DFT results

Calculations on Si–N bond cleavage in the silicon nitride cluster model Si(NH<sub>2</sub>)<sub>3</sub>-N(SiH<sub>3</sub>)<sub>2</sub> by HF with H<sub>3</sub>PO<sub>4</sub> in aqueous solution (associative reaction path, 1 M etchant as a preformed complex, 3 added explicit waters) with ωB97M-V/SMD//B3LYP-D4 (remark: this method missed its lab check; in ωB97M-V/SMD it lies below a neighboring minimum, so is no barrier from that side) yield a relative Gibbs energy of transition state 6 (separated reactants = 0), H transfer, 25 °C of -67.6 kJ/mol.